Ga₃PAs₂ (Imm2, #44), -2.25% uniaxial deformation along [001]
functional: PBE
maximum first-shell As–neighbour separation r_max: 2.480 Å
mean transverse strain ε_trans: 0.694 %

In₄Ga₄P₅As₃ (Cm, #8), +0.8% uniaxial deformation along [010]
functional: PBE
maximum first-shell As–neighbour separation r_max: 2.634 Å
mean transverse strain ε_trans: -0.192 %

GaAl₂As₃ (Imm2, #44), +3% equibiaxial strain in (001)
functional: PBEsol
maximum first-shell As–neighbour separation r_max: 2.493 Å
lattice strain Δd/d_0 of the (001) planes: -3.073 %

Nb6As5P (C2), +1% biaxial strain in the (001) plane
functional: PBEsol
maximum first-shell As–neighbour separation r_max: 2.647 Å
lattice strain Δd/d_0 of the (001) planes: -0.400 %

Al3PAs2 (Imm2), -1% uniaxial strain along [100]
functional: PBE
maximum first-shell As–neighbour separation r_max: 2.479 Å
mean transverse strain ε_trans: 0.243 %

LuSbAs (C2, #5), -1.5% uniaxial deformation along [010]
functional: PBEsol
maximum first-shell As–neighbour separation r_max: 3.200 Å
mean transverse strain ε_trans: 0.392 %

Ca3In2As4 (Pnnm), +1.5% biaxial strain in the (010) plane
functional: PBEsol
maximum first-shell As–neighbour separation r_max: 3.405 Å
lattice strain Δd/d_0 of the (010) planes: -0.914 %

Ti₂P₂As₃I₃ (Cm, #8), -1.5% uniaxial deformation along [010]
functional: PBE+D3(BJ)
maximum first-shell As–neighbour separation r_max: 2.796 Å
mean transverse strain ε_trans: 0.511 %

ordered InP₀.₆₂₅As₀.₃₇₅ (Pm, #6), +1.6% uniaxial deformation along [100]
functional: PBE
maximum first-shell As–neighbour separation r_max: 2.690 Å
mean transverse strain ε_trans: -0.278 %

Nb₆AsP₅ (Cm, #8), +2% uniaxial deformation along [001]
functional: PBE
maximum first-shell As–neighbour separation r_max: 2.625 Å
mean transverse strain ε_trans: -0.657 %

GaAlAs2 (C222), -1.5% biaxial strain in the (010) plane
functional: PBE
maximum first-shell As–neighbour separation r_max: 2.486 Å
lattice strain Δd/d_0 of the (010) planes: 1.356 %

BAlAsSb (Pmm2, #25), +1% uniaxial deformation along [010]
functional: PBEsol
maximum first-shell As–neighbour separation r_max: 2.438 Å
mean transverse strain ε_trans: -0.210 %

LiLaVAs₂ (Pmmm, #47)
functional: PBEsol
maximum first-shell As–neighbour separation r_max: 3.187 Å

In₄Ga₂PAs₅ (C2, #5), -0.75% equibiaxial strain in (001)
functional: PBEsol
maximum first-shell As–neighbour separation r_max: 2.616 Å
lattice strain Δd/d_0 of the (001) planes: 0.821 %

In₅N₂As₃ (C2, #5), -1% equibiaxial strain in (001)
functional: PBEsol
maximum first-shell As–neighbour separation r_max: 2.642 Å
lattice strain Δd/d_0 of the (001) planes: 0.989 %

ordered Ga₀.₂₅Al₀.₇₅As (Amm2, #38), +1.2% equibiaxial strain in (100)
functional: PBEsol
maximum first-shell As–neighbour separation r_max: 2.482 Å
lattice strain Δd/d_0 of the (100) planes: -0.695 %

GaAl5As6 (Pmm2)
functional: PBEsol
maximum first-shell As–neighbour separation r_max: 2.461 Å

In₅PAs₂Sb₂ (Cm, #8), -1.2% equibiaxial strain in (010)
functional: PBEsol
maximum first-shell As–neighbour separation r_max: 2.655 Å
lattice strain Δd/d_0 of the (010) planes: 0.869 %

Ga₆PAs₂Sb₃ (Pm, #6), +0.75% uniaxial deformation along [001]
functional: PBE
maximum first-shell As–neighbour separation r_max: 2.537 Å
mean transverse strain ε_trans: -0.167 %

ordered NbAs₀.₅P₀.₅ (Pc, #7), -1.5% uniaxial deformation along [100]
functional: r2SCAN
maximum first-shell As–neighbour separation r_max: 2.610 Å
mean transverse strain ε_trans: 0.339 %

Cs₄GaVAs₄ (I222, #23), -1.2% equibiaxial strain in (010)
functional: PBEsol
maximum first-shell As–neighbour separation r_max: 2.489 Å
lattice strain Δd/d_0 of the (010) planes: 1.286 %

Au₂AsPO₈ (C2, #5), +1% equibiaxial strain in (001)
functional: PBE
maximum first-shell As–neighbour separation r_max: 1.737 Å
lattice strain Δd/d_0 of the (001) planes: -0.868 %

Ca₃AsSb (Pmm2, #25), +2% equibiaxial strain in (001)
functional: PBE
maximum first-shell As–neighbour separation r_max: 3.064 Å
lattice strain Δd/d_0 of the (001) planes: -1.242 %

In₆PAs₄Sb (Pm, #6), +1% equibiaxial strain in (001)
functional: r2SCAN
maximum first-shell As–neighbour separation r_max: 2.711 Å
lattice strain Δd/d_0 of the (001) planes: -0.574 %